DFT results

Task: estimate the DFT-r2SCAN result for Pt5Ge2 (C2/c).
Answer: crystallographic density D_x 16.40 g cm⁻³, energy relative to competing phases 3 meV/atom, cohesive energy 5.53 eV atom⁻¹ and electronic density of states at the Fermi level N(E_F) 0.47 per eV per atom

Task: estimate the DFT-PBEsol result for NbSnZr (I4/mmm, No. 139).
Answer: crystallographic density D_x 8.12 g cm⁻³, energy relative to competing phases 11 meV/atom and electronic density of states at the Fermi level N(E_F) 0.53 per eV per atom

Q: What does r²SCAN+rVV10 give for Mg(ClO4)2·2H2O (C2/m, No. 12)?
A: The crystallographic density D_x is 2.37 g cm⁻³, the energy relative to competing phases is 48 meV/atom and the cohesive energy is 3.27 eV atom⁻¹.

In experiments on SiV3 (Pm-3n), the density is 5.7 g/cm³ (298 K).
Task: estimate the DFT-r2SCAN result for SiV3 (P42/n, No. 86) (NM calculation).
Answer: crystallographic density D_x 5.63 g cm⁻³, cohesive energy 5.05 eV atom⁻¹ and electronic density of states at the Fermi level N(E_F) 0.768 per eV per atom

Task: estimate the DFT-r2SCAN result for Mg2IrSi (P63/mmc).
Answer: crystallographic density D_x 6.72 g cm⁻³, energy relative to competing phases -71 meV/atom, cohesive energy 4.45 eV atom⁻¹ and electronic density of states at the Fermi level N(E_F) 0.18 per eV per atom

Experiment gives B2Mg3O6 (Pnnm) a density of 3.04 g/cm³ (kotoite, given as specific gravity).
Task: estimate the DFT-r2SCAN result for kotoite (B2Mg3O6).
Answer: crystallographic density D_x 3.10 g cm⁻³, energy relative to competing phases -11 meV/atom and cohesive energy 6.03 eV atom⁻¹

Q: What does DFT-r2SCAN give for Pd4Sc5Si6 (Immm, No. 71)?
A: The crystallographic density D_x is 5.46 g cm⁻³, the energy relative to competing phases is -55 meV/atom, the cohesive energy is 5.30 eV atom⁻¹ and the electronic density of states at the Fermi level N(E_F) is 0.30 per eV per atom.

Task: estimate the revTPSS result for Al7CuSr2 (P-4m2, No. 115).
Answer: crystallographic density D_x 3.39 g cm⁻³ and electronic density of states at the Fermi level N(E_F) 0.26 per eV per atom

Q: What does DFT-r2SCAN give for Ru4Ir3 (R-3m)?
A: The crystallographic density D_x is 16.87 g cm⁻³, the energy relative to competing phases is 32 meV/atom, the cohesive energy is 6.66 eV atom⁻¹ and the electronic density of states at the Fermi level N(E_F) is 0.89 per eV per atom.

Q: What does r²SCAN+rVV10 give for Ti2TcIr (Fm-3m)?
A: The crystallographic density D_x is 10.99 g cm⁻³, the energy relative to competing phases is -151 meV/atom, the cohesive energy is 6.95 eV atom⁻¹ and the electronic density of states at the Fermi level N(E_F) is 0.21 per eV per atom.

Experiment gives HfS2 (hexagonal, P-3m1) a density of 6.03 g/cm³ (theoretical density).
Task: estimate the r²SCAN+rVV10 result for HfS2 (R-3m, No. 166).
Answer: crystallographic density D_x 5.47 g cm⁻³, energy relative to competing phases 26 meV/atom and cohesive energy 6.06 eV atom⁻¹

Task: estimate the DFT-r2SCAN result for Ba5Ga4Se10 (Cmme).
Answer: crystallographic density D_x 5.30 g cm⁻³, energy relative to competing phases 51 meV/atom and cohesive energy 4.04 eV atom⁻¹

Q: What does DFT-r2SCAN give for Fe3Sn7 (Im-3m, No. 229)?
A: The crystallographic density D_x is 7.90 g cm⁻³, the energy relative to competing phases is 228 meV/atom, the cohesive energy is 3.45 eV atom⁻¹ and the electronic density of states at the Fermi level N(E_F) is 0.62 per eV per atom.

Task: estimate the DFT-r2SCAN result for Ge3NdV (P63/mmc, No. 194).
Answer: crystallographic density D_x 7.14 g cm⁻³, energy relative to competing phases -3 meV/atom and electronic density of states at the Fermi level N(E_F) 0.15 per eV per atom

Q: What does DFT-r2SCAN give for Sr3V2O8 (R-3m)?
A: The crystallographic density D_x is 4.48 g cm⁻³, the energy relative to competing phases is -90 meV/atom and the cohesive energy is 6.01 eV atom⁻¹.

Q: What does r²SCAN+rVV10 give for GeLaSb (Cmcm, No. 63)?
A: The crystallographic density D_x is 6.83 g cm⁻³, the energy relative to competing phases is 66 meV/atom, the cohesive energy is 4.64 eV atom⁻¹ and the electronic density of states at the Fermi level N(E_F) is 0.29 per eV per atom.